Computed values

With r2SCAN ΔSCF on r2SCAN+rVV10 geometries, we obtain for a surface Si atom (bonded to H and 3 Si; 1.5 Å below the adsorbate-free surface's top heavy atom) beside reacted trisilylamine (split into FH8NSi3 (with F from the slab, with no bond to the surface) and H (on Si)) on F/Si(100)-(2×1) (1 ML, one F per dimer atom) (at a coverage of 0.85/nm²) (remark: its lab check passed, but had no case like this; other products may be lower) a Si 2p3/2 binding energy (referenced to the vacuum level of the adsorbate-free surface, calibrated to one measured line) of 105.62 eV, a Si 2p3/2 CLS relative to the substrate component of 0.07 eV, an initial-state part of BE(Si 2p3/2) − BE(substrate Si 2p3/2) of -0.18 eV and a final-state contribution to the Si 2p3/2 core-level shift relative to the substrate peak of 0.25 eV.

With r2SCAN+rVV10, we obtain for the reaction Na-O + NH3 → Na-NH2 + H-O of one molecule with one Na-O bond in a-Na2Si2O5 (at one 2.27 Å bond chosen for a low-lying TS, where the attacked Na has 4 O neighbors and the leaving O has 1 Si and 3 Na, at 88°, 120° and 139° to the bond) (remark: a learned potential made the glass; other bonds change too; includes a lasting rearrangement of the glass) a ΔE_ZPE (free gas + empty glass → pre-reactive complex) of 0.12 eV and a ΔZPE of reaction (vs. free molecule + bare glass) of 0.06 eV.

Calculations on interstitial H near the Al2O3/Ge(001) interface (0.5 Å into the amorphous Al2O3 from interface 2, the lower (001) face of Ge against Al2O3, bonded to 1 O at charge +1, bonded to 1 O at charge -1, Fermi level at the VBM of Ge, against H2 molecules) with r²SCAN (remark: one site in one model; the H stays a proton, with its electrons on the stack's own atoms; not converged with the cell's size; not checked against measurements) yield a defect formation energy in charge state -1 of 0.24 eV.

Calculations on an O atom (neighbours Zn at 1.84 Å (which has 4 O), Zn at 1.89 Å (4 O), In at 2.09 Å (6 O)) in amorphous In-Ga-Zn oxide (In:Ga:Zn = 3:1:1) (defect-free, quenched sample 5, 1 eV broadening, energy scale calibrated to ZnO's measured peak) with r2SCAN with half a core hole (remark: not checked against measurements; a learned potential made the glass) yield a cross section at the 1st of 3 maxima in the O K-edge NEXAFS spectrum of 1.07 Mb, a σ_peak (O K-edge, 2nd of 3 peaks) of 1.10 Mb and an absolute height of the 3rd of 3 oxygen K-edge absorption peaks of 0.64 Mb.

Calculations on the reaction Ta-O + HBr → Ta-Br + H-O of one molecule with one Ta-O bond in a-Ta2O5 (one 1.9 Å bond screened for low saddle-point and product energies, nearest neighbours 5 O for the attacked Ta and 2 Ta for the leaving O, whose bond angle is 147°) with r2SCAN on r2SCAN+rVV10 geometries (remark: barely checked against measurements; a learned potential made the glass; probably about 0.2 eV too low, to judge by coupled cluster on molecules; the search is unsure in glasses with a metal; the attacked bond doesn't fully break) yield an energy of the activated complex relative to the free gas and the bare glass of 1.04 eV and a ΔE‡ relative to the molecule's lowest minimum beside the bond of 0.23 eV.

With r2SCAN + T-matrix and Boltzmann transport, we obtain for P_i in beta-SiC ([defect] = 1×10²⁰ cm⁻³, q = +1, ignoring scattering from mobile carriers) (remark: this method missed its lab check on dopants that give free carriers; the defect's scattering is probably a little low; may not be converged in the phonon mesh) a lattice thermal conductivity (LTC) at T = 200 K of 257 W/(m K), a lattice thermal conductivity (LTC) at T = 400 K of 148 W/(m K) and a lattice thermal conductivity (LTC) at T = 600 K of 108 W/(m K).

Calculations on the nearest metal to an H on metal at an O vacancy holding two H (charge +2) in amorphous indium-gallium oxide (1:5 In:Ga) with LAK ΔSCF on r2SCAN geometries (remark: not checked against measurements; a learned potential made the glass; without the cell's charged background, about 0.2 eV higher per unit of positive charge; some sites include a lasting rearrangement of the glass) yield a mean shift in Ga 2p core-electron binding energy (ΔCEBE) across 9 sites where the atom is gallium, measured from that element's average in the defect-free film of 0.24 eV, a minimum Ga 2p core-level shift (CLS) across 9 Ga sites, referenced to the mean Ga binding energy in the defect-free film of -0.09 eV, a highest Ga 2p core-level shift among 9 Ga sites, relative to the mean Ga 2p binding energy of the defect-free film of 0.59 eV, an average Ga 2p BE shift for the 4 sites with 3 O and 1 H nearest neighbors (vs. the Ga mean in the defect-free film) of 0.36 eV and an average Ga 2p BE shift for the 5 sites with 4 O and 1 H nearest neighbors (vs. the Ga mean in the defect-free film) of 0.14 eV.

With r2SCAN molecular dynamics, we obtain for the recoil ejection of Al2Cl6 from the surface of clean Al(111) surface after addition of 14.5 Cl/nm² (COM kick to Al2Cl6 along the outward normal, E_recoil = 4.544 eV, 1 Al-Cl bond to slab, group's Al at depth 1.21 Å from topmost atom, A_cell = 0.83 nm², T = 0 K, one run) (remark: the fragment may still share charge with the slab where its flight was stopped) a potential energy change ΔV at 31.23 fs along the trajectory of 0.51 eV, a potential energy change ΔV at 62.4 fs along the trajectory of 0.95 eV, a potential energy change ΔV at 101.36 fs along the trajectory of 1.18 eV, a potential energy change ΔV at 140.32 fs along the trajectory of 1.49 eV, a potential energy change ΔV at 179.27 fs along the trajectory of 1.88 eV and a potential energy change ΔV at 222.13 fs along the trajectory of 1.87 eV.

With PBE0-D3(BJ)//ωB97X-D3(BJ), we obtain for the gas-phase dissociation ScH(OiPr)2 → Sc(OiPr)2 + H (remark: not checked against measurements) a bond dissociation energy at 0 K of 2.90 eV.

Calculations on the gas-phase abstraction Ir(acac)3 + H → Ir(CH3C(O)CHC(CH2)O)(acac)2 + H2 (acac: acetylacetonate) with r2SCAN-D4//ωB97X-D3(BJ) (remark: the same calculation in ωB97M-V missed its lab check on activation energies) yield an activation enthalpy ΔH‡ at 298 K for the doublet pathway from isolated reactants of -5.3 kJ/mol.

Calculations on an F atom (in F2N; bonded to N; accepting an H bond from O; one of 2 alike) of reacted NF3 (split into F2N (on Ge) and F (on Si)) on (100) surface of Si0.5Ge0.5 with each dimer capped by OH at silicon and H at germanium, the groups alternating sides along the row (at a coverage of 0.82/nm²) with HSE06 ΔSCF on r2SCAN+rVV10 geometries (remark: one random arrangement of the alloy; other products may be lower; less sure, as electrons probably drifted into a level that the hole pulls down) yield a F 1s binding energy (referenced to the vacuum level of the adsorbate-free surface, calibrated to one measured line) of 690.32 eV.

With r²SCAN, we obtain for Zn on Al's site next to Zr on Al's site in wurtzite AlN (P63mc) (in its lowest form at each charge) (remark: not checked against measurements) a lowest principal value of the defect elastic dipole, q = -1, Fermi energy at the valence-band maximum (expansion positive) of 4.8 eV, an intermediate principal value of the elastic dipole tensor (positive = expansive) for charge state -1, Fermi level at the VBM of 23.8 eV and a largest principal value of the elastic dipole tensor in charge state -1 with the Fermi level at the VBM (positive for lattice expansion) of 25.6 eV.

Calculations on a C atom (bonded to 3 H and C; one of 3 alike) of intact adsorbed NEt3 on bare Co(0001) (coverage 1.19 per nm²) with PBEsol ΔSCF on r2SCAN+rVV10 geometries (remark: not checked against measurements; the hole is probably overscreened in this small cell) yield a core-level C 1s binding-energy shift (relative to C bonded to 3 H and C in gaseous NEt3, after adding the adsorbate-free surface's work function) of -0.65 eV.

Calculations on the reaction SiH3CH3* → CH3* + SiH3* on Si-terminated IrSi(011) (axes b < a < c) precovered with 5.1 F per nm² (surface cell area 1.57 nm²) with r2SCAN+rVV10//rev-vdW-DF2 (remark: the same calculation in rev-vdW-DF2 missed its lab check on clean surfaces' barriers; it may split as it lands; the barrier may be too high, as the path starts above the reactants' lowest state; the surface itself rearranges; the layer rearranges into a higher form than its reference, and a lower one may exist) yield an activation energy from the adsorbed reactant of 3.25 eV.

With r2SCAN+rVV10, we obtain for the reaction Sn* + 4 F* + 2 CH3SH(g) → Sn vacancy + SnF2(SCH3)2(g) + 2 HF(g) at a top Sn atom (originally bonded to 6 F) on SnF4(001) (1.65 nm² surface cell) (remark: this method missed its lab check on which materials etch) an overall reaction energy, normalized per atom removed of 4.03 eV.

With DD-PBE0 on HSE06 geometries, we obtain for Te_O in bixbyite In2O3 (Ia-3) (charge +1, spin 1/2, about C1 symmetry, nucleus: O with 3 In at 2.18 to 2.22 Å and 1 Te at 2.25 Å, 2.25 Å from the atom with the most spin) (remark: this charge is never the stable one) an isotropic ¹⁷O hyperfine constant A_iso of -153 MHz, a ¹⁷O anisotropic HFCC A_aniso (A∥ = A_iso + 2A_aniso) of -41.3 MHz, a ¹⁷O CQ of -4.20 MHz and a spin density integrated over the atom's Voronoi cell of 0.260 electrons.

With ωB97X-D3(BJ), we obtain for the entrance-channel complex of the gas-phase RhF6 + In(CH3)3 → Rh(CH3)F5 + In(CH3)2F exchange reaction (spin multiplicity 4) an In-F internuclear distance for the bond formed in going from reactants to products of 2.11 angstrom and a Mayer bond order for the indium–fluorine bond established in the course of the reaction of 0.42.

Calculations on the oxidation of the Si–C bond in low-k OSG (modeled as a Si(OSiH3)2(OH)-CH3 cluster) by H2O2 in water (stepwise oxidative pathway, 1 M etchant, 3 added explicit waters) with PBE0-D3(BJ)/SMD//B3LYP-D4 (remark: this method missed its lab check; in ωB97M-V/SMD it lies below a neighboring minimum, so is no barrier from that side) yield a Gibbs activation energy ΔG‡ of TS1 measured from the separate reactants (2 H transfers with formation of the Si-O bond, 25 °C) of 94.5 kJ/mol.

With r²SCAN, we obtain for Nb diffusion via vacancies in Os (P63/mmc) (on the Os sublattice, in a pair with one Os vacancy) a Bader charge on Nb at the saddle point of 1.42 e, a transition-state niobium magnetic moment of 0 Bohr magnetons, a transition-state relaxation volume of 2.5 Å3 and a d_min(Nb-Os) at the TS of 2.67 angstrom.

Calculations on Cl_Si at the coincidence-site interface between C54 TiSi2(001) and bcc-Ta(110) (one solute atom every 1.18 nm², tantalum strained 1.6% and 0.2% to fit a 6:15 ratio of surface cells at 10.7° rotation, in the setting with a shortest and c longest) with RPBE (remark: the same calculation in r2SCAN missed its lab check; an idealized interface, with no sites tried inside the Ta; the conductor would break within itself first) yield a Δ(2γ_int) per solute atom in the Rice-Wang model, solute on the TiSi2 fracture surface (negative = embrittling) of -2.54 eV.

With ωB97M-V/C-PCM//B3LYP-D4, we obtain for Si–Si bond scission by OH⁻ in water for the silicon model cluster Si(SiH3)2(OH)–SiH3 (without additional explicit water molecules, etchant 1 mol L⁻¹, associative route) (remark: this method missed its lab check; with so few waters the separated reactants lie too high, so the etchant seems too reactive) a G(product complex) − G(separated reactants) at 25 °C of -144.5 kJ/mol.

With r2SCAN with HSE06 band edges, we obtain for Cu_Zn in ordered ZnSe0.25S0.75 (P-43m) (chemically ordered alloy) (remark: such peaks were too low in GaN; this method missed its lab check on levels) a PL band maximum ħω_max for radiative capture of a CBM electron in charge state 0 of 1.80 eV.

Calculations on the band of the symmetric N-H stretch of weakly hydrogen-bonded NH2 bonded to two Mo (one mode per cell) at the reacting site after the step NH3 → NH2* + H* (NH3 dissociates at a bond to H) on Mo(110)-(2×1)-O with O in threefold hollows at half-monolayer coverage (cell area 1.1 nm²) with r2SCAN+rVV10 (remark: such values missed their lab check in r2SCAN+rVV10; the product may have lower forms; rough for a hydrogen-bonded group) yield a fundamental frequency in the Morse oscillator model of 3214 cm⁻¹.

With RPBE//r2SCAN+rVV10, we obtain for the etch step *IrO2 + *O → IrO3(g) (the Ir is an adatom, and takes O from the terrace) on Ir(111) with 8.8 O per nm² on its terrace (1.02 nm² cell) (remark: not checked against measurements; its electronic state is in doubt) an energy change of the surface reaction up to the adsorbed products, without desorption of -0.37 eV and a ΔE_reaction (product adsorbed, most stable form found) of -0.69 eV.